Simulation summary

With r2SCAN meta-GGA, we obtain for RuNiCr (P2_1/m) a total magnetic moment per atom of 0.00 Bohr magnetons per atom.
Calculations on NbVS4 (Cmm2) with r2SCAN+rVV10 yield a total magnetic moment per atom of 0.00 Bohr magnetons per atom.
Calculations on V2CSb (P63/mmc) with r2SCAN meta-GGA yield a total magnetic moment per atom of 0.00 Bohr magnetons per atom.
Calculations on CuMnCaGe2 (I-4m2) with r2SCAN meta-GGA yield a total magnetic moment per atom of 0.00 Bohr magnetons per atom.